Computed values

An In atom (bonded to 5 O; to 6 O without the defect; 2.29 Å from the defect) at an O vacancy (charge +2; the missing O was bonded to 3 In; nearest metals In at 2.3 Å, In at 2.4 Å, In at 2.4 Å, In at 3.2 Å and In at 3.5 Å) in amorphous In-Zn oxide (In:Zn = 5:1) was studied in DFT (r2SCAN) (remark: not checked against measurements; a learned potential made the glass; without the cell's charged background, about 0.2 eV higher per unit of positive charge; with the core hole its sign may differ), where its initial-state In 1s core-level binding energy shift relative to the In average in the defect-free film equals 0.20 eV and its initial-state chemical shift of the In 1s XPS binding energy from the same atom's defect-free value equals 0.56 eV.
An In atom (neighbours O at 1.99, 2.03, 2.07 and 2.16 Å; nearest metal Zn at 3.16 Å; 2.38 Å from the defect) at an O vacancy (charge +2; the missing O was bonded to 3 In and 1 Ga; nearest metals In at 2.4 Å, In at 2.5 Å, Ga at 2.6 Å, In at 2.8 Å and Zn at 3.4 Å) in amorphous oxide with a metal composition of In:Ga:Zn = 5:1:6 was studied in DFT (r2SCAN) (remark: not checked against measurements; a learned potential made the glass; without the cell's charged background, about 0.2 eV higher per unit of positive charge; with the core hole its sign may differ), where its initial-state In 1s core-level binding energy shift relative to the In average in the defect-free film equals 0.09 eV and its initial-state chemical shift of the In 1s XPS binding energy from the same atom's defect-free value equals 0.60 eV.
Within DFT (r2SCAN), an In atom (with a share of the trapped electrons; neighbours O at 2.15, 2.19, 2.22 and 2.33 Å; nearest metal Ga at 2.68 Å; 4.92 Å from the defect) at an O vacancy holding one H (charge -1; as H on metal; the missing O was bonded to 1 In, 2 Ga and 1 Zn; nearest metals Zn at 1.9 Å, Ga at 1.9 Å, In at 2.5 Å, Ga at 2.9 Å and Ga at 3.1 Å) in InGaZnO₄ (amorphous) (remark: not checked against measurements; a learned potential made the glass; it may ionize in a larger cell; metals trap two of the electrons, and in HSE06 such forms are almost never as stable as charge +1; includes a lasting rearrangement of the glass; without the cell's charged background, about 0.2 eV higher per unit of positive charge; with the core hole its sign may differ) is found to have an initial-state In 1s core-level binding energy shift relative to the In average in the defect-free film of 0.06 eV and an initial-state chemical shift of the In 1s XPS binding energy from the same atom's defect-free value of -0.08 eV.
An In atom (with a share of the trapped electrons; neighbours O at 2.12, 2.18, 2.18, 2.30 and 2.45 Å; nearest metal Ga at 3.12 Å; 2.07 Å from the defect) at an O vacancy (charge 0; the missing O was bonded to 2 In and 1 Ga; nearest metals In at 1.9 Å, In at 2.1 Å, Ga at 2.1 Å, In at 3.4 Å and In at 3.5 Å) in a-In-Ga-O (cation ratio In:Ga = 3:1) was studied in DFT (r2SCAN) (remark: not checked against measurements; a learned potential made the glass; it may ionize in a larger cell; with the core hole its sign may differ), where its initial-state In 1s core-level binding energy shift relative to the In average in the defect-free film equals 0.37 eV and its initial-state chemical shift of the In 1s XPS binding energy from the same atom's defect-free value equals 0.34 eV.
An In atom (neighbours O at 2.16, 2.19, 2.20, 2.21, 2.23 and 2.34 Å; nearest metal Zn at 2.99 Å) in amorphous oxide with a metal composition of In:Ga:Zn = 2:3:1 (defect-free, melt-quenched sample 3) was studied in DFT (r2SCAN) (remark: not checked against measurements; a learned potential made the glass), where its initial-state In 1s core-level binding energy shift relative to the In average in the defect-free film equals 0.34 eV.
An In atom (bonded to 5 O; to 6 O without the defect; 2.71 Å from the defect) at an O vacancy with one H 2.8 Å away (charge -1; as H on metal; the missing O was bonded to 3 In; the metals nearest to the vacant site are In at 1.4 Å, Zn at 2.0 Å, Zn at 2.4 Å, In at 2.5 Å and Zn at 3.2 Å) in a-In-Zn-O (cation ratio In:Zn = 2:1) was studied in DFT (r2SCAN) (remark: not checked against measurements; a learned potential made the glass; the structure isn't a minimum in HSE06; it may ionize in a larger cell; metals trap two of the electrons, and in HSE06 such forms are almost never as stable as charge +1; without the cell's charged background, about 0.2 eV higher per unit of positive charge; with the core hole its sign may differ), where its initial-state In 1s core-level binding energy shift relative to the In average in the defect-free film equals 0.14 eV and its initial-state chemical shift of the In 1s XPS binding energy from the same atom's defect-free value equals 0.27 eV.
Within DFT (r2SCAN), an In atom (bonded to 5 O and 1 H; to 6 O without the defect; 1.95 Å from the defect) at interstitial H (charge -1; as H on metal; nearest metals Zn at 1.7 Å, In at 2.0 Å, Zn at 2.7 Å, In at 2.8 Å and Zn at 2.9 Å) in a-In-Zn-O (cation ratio In:Zn = 1:2) (remark: not checked against measurements; a learned potential made the glass; usually not the lowest form at this charge; includes a lasting rearrangement of the glass; without the cell's charged background, about 0.2 eV higher per unit of positive charge; with the core hole its sign may differ) is found to have an initial-state In 1s core-level binding energy shift relative to the In average in the defect-free film of -0.05 eV and an initial-state chemical shift of the In 1s XPS binding energy from the same atom's defect-free value of 0.32 eV.
Within DFT (r2SCAN), an In atom (bonded to 5 O; 2.68 Å from the defect) at interstitial H (charge -1; as H on metal; nearest metals Zn at 1.7 Å, In at 1.9 Å, In at 2.7 Å, In at 3.3 Å and Ga at 3.3 Å) in amorphous oxide with a metal composition of In:Ga:Zn = 5:1:3 (remark: not checked against measurements; a learned potential made the glass; usually not the lowest form at this charge; without the cell's charged background, about 0.2 eV higher per unit of positive charge; with the core hole its sign may differ) is found to have an initial-state In 1s core-level binding energy shift relative to the In average in the defect-free film of -0.13 eV and an initial-state chemical shift of the In 1s XPS binding energy from the same atom's defect-free value of -0.08 eV.
Within DFT (r2SCAN), an In atom (neighbours O at 2.11, 2.19, 2.19, 2.24, 2.24, 2.38 and 2.51 Å; nearest metal Ga at 3.19 Å; 3.24 Å from the defect) at interstitial H (charge +1; as a hydroxyl; nearest metals Ga at 2.3 Å, Ga at 2.4 Å, In at 2.5 Å, Ga at 3.0 Å and In at 3.0 Å) in a-In-Ga-O (cation ratio In:Ga = 1:2) (remark: not checked against measurements; a learned potential made the glass; without the cell's charged background, about 0.2 eV higher per unit of positive charge; with the core hole its sign may differ) is found to have an initial-state In 1s core-level binding energy shift relative to the In average in the defect-free film of 0.45 eV and an initial-state chemical shift of the In 1s XPS binding energy from the same atom's defect-free value of 0.47 eV.
An In atom (with a share of the trapped electrons; neighbours O at 2.15, 2.17, 2.23 and 2.23 Å; nearest metal In at 2.78 Å; 4.21 Å from the defect) at interstitial H (charge -1; as a hydroxyl; nearest metals Ga at 2.3 Å, Zn at 2.5 Å, In at 2.6 Å, In at 2.8 Å and Zn at 2.8 Å) in amorphous In-Ga-Zn oxide (In:Ga:Zn = 3:1:2) was studied in DFT (r2SCAN) (remark: not checked against measurements; a learned potential made the glass; it may ionize in a larger cell; metals trap two of the electrons, and in HSE06 such forms are almost never as stable as charge +1; without the cell's charged background, about 0.2 eV higher per unit of positive charge; with the core hole its sign may differ), where its initial-state In 1s core-level binding energy shift relative to the In average in the defect-free film equals 0.10 eV and its initial-state chemical shift of the In 1s XPS binding energy from the same atom's defect-free value equals -0.15 eV.
Within DFT (r2SCAN), an In atom (bonded to 6 O; 3.11 Å from the defect) at an O vacancy holding one H (charge -1; as H on metal; the missing O was bonded to 1 In, 1 Ga and 1 Zn; nearest metals In at 1.7 Å, Ga at 1.8 Å, Ga at 2.7 Å, Ga at 3.1 Å and In at 3.7 Å) in amorphous In-Ga-Zn oxide (In:Ga:Zn = 3:2:1) (remark: not checked against measurements; a learned potential made the glass; metals trap two of the electrons, and in HSE06 such forms are almost never as stable as charge +1; includes a lasting rearrangement of the glass; without the cell's charged background, about 0.2 eV higher per unit of positive charge; with the core hole its sign may differ) is found to have an initial-state In 1s core-level binding energy shift relative to the In average in the defect-free film of -0.06 eV and an initial-state chemical shift of the In 1s XPS binding energy from the same atom's defect-free value of 0.12 eV.
An In atom (bonded to 6 O; 3.73 Å from the defect) at an O vacancy holding two H (charge 0; as two H on metals; the missing O was bonded to 3 In; nearest metals In at 2.2 Å, In at 2.3 Å, In at 2.4 Å, In at 3.2 Å and In at 3.2 Å) in amorphous In2O3 was studied in DFT (r2SCAN) (remark: not checked against measurements; a learned potential made the glass; with the core hole its sign may differ), where its initial-state In 1s core-level binding energy shift relative to the In average in the defect-free film equals 0.10 eV and its initial-state chemical shift of the In 1s XPS binding energy from the same atom's defect-free value equals -0.04 eV.
An In atom (bonded to 5 O; 3.92 Å from the defect) at an O vacancy holding two H (charge +2; as one H on metal and a hydroxyl; the missing O was bonded to 3 In and 1 Zn; nearest metals In at 2.1 Å, In at 2.3 Å, Zn at 2.3 Å, In at 2.6 Å and Ga at 3.3 Å) in amorphous In-Ga-Zn oxide (In:Ga:Zn = 4:1:1) was studied in DFT (r2SCAN) (remark: not checked against measurements; a learned potential made the glass; without the cell's charged background, about 0.2 eV higher per unit of positive charge; with the core hole its sign may differ), where its initial-state In 1s core-level binding energy shift relative to the In average in the defect-free film equals 0.30 eV and its initial-state chemical shift of the In 1s XPS binding energy from the same atom's defect-free value equals 0.07 eV.
An In atom (bonded to 6 O; 3.78 Å from the defect) at an O vacancy holding one H (charge -1; as H on metal; the missing O was bonded to 1 In and 2 Ga; nearest metals Ga at 1.7 Å, Ga at 1.9 Å, In at 1.9 Å, In at 3.2 Å and In at 3.3 Å) in a-In-Ga-O (cation ratio In:Ga = 2:1) was studied in DFT (r2SCAN) (remark: not checked against measurements; a learned potential made the glass; it may ionize in a larger cell; metals trap two of the electrons, and in HSE06 such forms are almost never as stable as charge +1; without the cell's charged background, about 0.2 eV higher per unit of positive charge; with the core hole its sign may differ), where its initial-state In 1s core-level binding energy shift relative to the In average in the defect-free film equals 0.16 eV and its initial-state chemical shift of the In 1s XPS binding energy from the same atom's defect-free value equals 0.07 eV.
An In atom (bonded to 5 O; to 6 O without the defect; 3.40 Å from the defect) at interstitial H (charge -1; as H on metal; nearest metals In at 1.8 Å, In at 2.6 Å, In at 2.9 Å, In at 3.0 Å and In at 3.1 Å) in amorphous In-Ga-Zn oxide (In:Ga:Zn = 10:1:1) was studied in DFT (r2SCAN) (remark: not checked against measurements; a learned potential made the glass; the structure isn't a minimum in HSE06; usually not the lowest form at this charge; without the cell's charged background, about 0.2 eV higher per unit of positive charge; with the core hole its sign may differ), where its initial-state In 1s core-level binding energy shift relative to the In average in the defect-free film equals 0.33 eV and its initial-state chemical shift of the In 1s XPS binding energy from the same atom's defect-free value equals -0.07 eV.
An In atom (bonded to 5 O; 3.86 Å from the defect) at an O vacancy with one H 2.7 Å away (charge -1; as H on metal; the missing O was bonded to 4 Zn; the metals nearest to the vacant site are Zn at 1.6 Å, Zn at 1.7 Å, Zn at 1.7 Å, Zn at 2.8 Å and Zn at 3.1 Å) in a-In-Zn-O (cation ratio In:Zn = 1:5) was studied in DFT (r2SCAN) (remark: not checked against measurements; a learned potential made the glass; metals trap two of the electrons, and in HSE06 such forms are almost never as stable as charge +1; without the cell's charged background, about 0.2 eV higher per unit of positive charge; with the core hole its sign may differ), where its initial-state In 1s core-level binding energy shift relative to the In average in the defect-free film equals 0.06 eV and its initial-state chemical shift of the In 1s XPS binding energy from the same atom's defect-free value equals -0.21 eV.
An In atom (bonded to 6 O; to 5 O without the defect; 2.78 Å from the defect) at interstitial H (charge +1; as a hydroxyl; nearest metals Ga at 2.5 Å, Ga at 2.6 Å, In at 2.8 Å, Ga at 2.8 Å and Ga at 2.8 Å) in a-In-Ga-O (cation ratio In:Ga = 1:5) was studied in DFT (r2SCAN) (remark: not checked against measurements; a learned potential made the glass; includes a lasting rearrangement of the glass; without the cell's charged background, about 0.2 eV higher per unit of positive charge; with the core hole its sign may differ), where its initial-state In 1s core-level binding energy shift relative to the In average in the defect-free film equals 0.03 eV and its initial-state chemical shift of the In 1s XPS binding energy from the same atom's defect-free value equals -0.16 eV.
An In atom (bonded to 5 O; to 6 O without the defect; 3.95 Å from the defect) at interstitial H (charge -1; as H on metal; nearest metals Zn at 1.9 Å, In at 1.9 Å, Zn at 2.2 Å, Zn at 2.5 Å and Zn at 3.2 Å) in amorphous In-Ga-Zn oxide (In:Ga:Zn = 1:1:4) was studied in DFT (r2SCAN) (remark: not checked against measurements; a learned potential made the glass; usually not the lowest form at this charge; includes a lasting rearrangement of the glass; without the cell's charged background, about 0.2 eV higher per unit of positive charge; with the core hole its sign may differ), where its initial-state In 1s core-level binding energy shift relative to the In average in the defect-free film equals 0.01 eV and its initial-state chemical shift of the In 1s XPS binding energy from the same atom's defect-free value equals -0.06 eV.
An In atom (bonded to 6 O; to 5 O without the defect; 2.70 Å from the defect) at interstitial H (charge -1; as a hydroxyl; nearest metals In at 2.5 Å, Zn at 2.6 Å, In at 2.7 Å, In at 2.7 Å and Zn at 2.8 Å) in amorphous oxide with a metal composition of In:Ga:Zn = 1:2:1 was studied in DFT (r2SCAN) (remark: not checked against measurements; a learned potential made the glass; it may ionize in a larger cell; metals trap two of the electrons, and in HSE06 such forms are almost never as stable as charge +1; includes a lasting rearrangement of the glass; without the cell's charged background, about 0.2 eV higher per unit of positive charge; with the core hole its sign may differ), where its initial-state In 1s core-level binding energy shift relative to the In average in the defect-free film equals -0.14 eV and its initial-state chemical shift of the In 1s XPS binding energy from the same atom's defect-free value equals -0.10 eV.
Within DFT (r2SCAN), an In atom (with a share of the trapped electrons; neighbours O at 2.15, 2.17, 2.23, 2.32 and 2.33 Å; nearest metal Ga at 3.03 Å; 1.99 Å from the defect) at an O vacancy with one H 2.2 Å away (charge -1; as H on metal; the missing O was bonded to 4 In; the metals nearest to the vacant site are In at 1.8 Å, In at 2.0 Å, In at 2.4 Å, In at 2.6 Å and In at 3.7 Å) in amorphous oxide with a metal composition of In:Ga:Zn = 3:1:1 (remark: not checked against measurements; a learned potential made the glass; it may ionize in a larger cell; metals trap two of the electrons, and in HSE06 such forms are almost never as stable as charge +1; without the cell's charged background, about 0.2 eV higher per unit of positive charge; with the core hole its sign may differ) is found to have an initial-state In 1s core-level binding energy shift relative to the In average in the defect-free film of 0.35 eV and an initial-state chemical shift of the In 1s XPS binding energy from the same atom's defect-free value of 0.31 eV.
An In atom (bonded to 5 O; 3.75 Å from the defect) at an O vacancy (charge 0; the missing O was bonded to 2 In and 2 Ga; nearest metals Ga at 1.3 Å, In at 1.9 Å, In at 2.2 Å, Ga at 2.6 Å and Ga at 3.6 Å) in a-In-Ga-O (cation ratio In:Ga = 1:1) was studied in DFT (r2SCAN) (remark: not checked against measurements; a learned potential made the glass; with the core hole its sign may differ), where its initial-state In 1s core-level binding energy shift relative to the In average in the defect-free film equals -0.34 eV and its initial-state chemical shift of the In 1s XPS binding energy from the same atom's defect-free value equals -0.01 eV.
Within DFT (r2SCAN), an In atom (bonded to 5 O; 3.78 Å from the defect) at interstitial H (charge -1; as H on metal; nearest metals Ga at 1.6 Å, In at 2.1 Å, In at 2.9 Å, Zn at 3.4 Å and Ga at 3.7 Å) in amorphous In-Ga-Zn oxide (In:Ga:Zn = 2:1:3) (remark: not checked against measurements; a learned potential made the glass; usually not the lowest form at this charge; includes a lasting rearrangement of the glass; without the cell's charged background, about 0.2 eV higher per unit of positive charge; with the core hole its sign may differ) is found to have an initial-state In 1s core-level binding energy shift relative to the In average in the defect-free film of 0.00 eV and an initial-state chemical shift of the In 1s XPS binding energy from the same atom's defect-free value of 0.18 eV.
An In atom (bonded to 5 O; 2.85 Å from the defect) at interstitial H (charge +1; as a hydroxyl; nearest metals Zn at 2.4 Å, Zn at 2.5 Å, In at 2.6 Å, In at 2.9 Å and Zn at 2.9 Å) in a-In-Zn-O (cation ratio In:Zn = 1:3) was studied in DFT (r2SCAN) (remark: not checked against measurements; a learned potential made the glass; includes a lasting rearrangement of the glass; without the cell's charged background, about 0.2 eV higher per unit of positive charge; with the core hole its sign may differ), where its initial-state In 1s core-level binding energy shift relative to the In average in the defect-free film equals -0.19 eV and its initial-state chemical shift of the In 1s XPS binding energy from the same atom's defect-free value equals -0.09 eV.
An In atom (bonded to 5 O; 3.65 Å from the defect) at an O vacancy with one H 2.9 Å away (charge -1; as H on metal; the missing O was bonded to 1 Ga and 2 Zn; the metals nearest to the vacant site are Ga at 1.5 Å, Zn at 1.7 Å, Zn at 1.8 Å, Zn at 2.7 Å and Ga at 3.3 Å) in amorphous oxide with a metal composition of In:Ga:Zn = 1:3:6 was studied in DFT (r2SCAN) (remark: not checked against measurements; a learned potential made the glass; metals trap two of the electrons, and in HSE06 such forms are almost never as stable as charge +1; without the cell's charged background, about 0.2 eV higher per unit of positive charge; with the core hole its sign may differ), where its initial-state In 1s core-level binding energy shift relative to the In average in the defect-free film equals 0.03 eV and its initial-state chemical shift of the In 1s XPS binding energy from the same atom's defect-free value equals -0.19 eV.